Crystal & Case & Theory & Remark & Result \\
\hline
Fm-3m Na2O(110) on F-43m AlSb(110) & - & r2SCAN+rVV10 & - & ideal work of separation (W$_{sep}$) 1.31 J m⁻²; shortest interatomic distance across the interface 1.72 Å; interface dipole -1.69 eV \\
face-centered cubic Pt (100) grown on triclinic HfZrO$_{4}$ (101) [baddeleyite (-101)] & - & r2SCAN+rVV10 & - & shortest interatomic distance across the interface 1.97 Å; interface dipole 0.87 eV \\
cubic TiW (100) [bcc (100)] grown on orthorhombic OsAs$_{2}$ (101) & - & r2SCAN+rVV10 & this method failed a lab check: work of separation & ideal work of separation (W$_{sep}$) 4.21 J m⁻² \\
interfacial antimony impurity on silicon lattice sites, IrSi(001) on Si(111) & impurity sheet density 1.3×10¹⁴ cm⁻² & r²SCAN & the contact is strongly strained; an idealized interface; this method failed its lab check & energy change on moving the impurity from the main interface site to a substitutional site in the silicon interior 0.80 eV; substitutional dopant energy in the sixth silicon atomic layer from the interface, referenced to the primary interface site 0.67 eV; energy difference ΔE (substitutional site in the 3rd Si atomic plane minus main interfacial site) 0.42 eV; E$_{rel}$ (substitutional, Si atomic layer 2, main interface site = 0) 0.23 eV; energy difference ΔE for Si-site substitution in the first Si atomic layer, measured from the main interface site 0.00 eV; E(Si site, bulk IrSi) − E(main interface site) 0.55 eV \\
Os (0001) deposited on WO$_{2}$ (100) & - & r2SCAN+rVV10 & - & separation work 2.35 J m⁻²; interfacial work of adhesion (bounded above by 2γ of the metal) 2.35 J m⁻²; wetting angle 111 °; equilibrium interface separation d$_{eq}$ 1.99 Å \\
cubic PbTe (100) grown on tetragonal AlInAs$_{2}$ (100) [zincblende (110)] & - & r2SCAN+rVV10 & - & ideal work of separation (W$_{sep}$) 0.54 J m⁻²; shortest interatomic distance across the interface 2.65 Å; interface dipole -0.70 eV \\
Cr(110) on LaInO3(001) (orthorhombic perovskite structure) & - & r2SCAN+rVV10 & - & equilibrium interface separation d$_{eq}$ 1.17 Å \\
Os$_{3}$Al/a-SiO$_{2}$ gate stack & - & r²SCAN & a learned potential made the glass & EWF 4.237 eV; vacuum work function of the electrode cleaved from the insulator 4.383 eV \\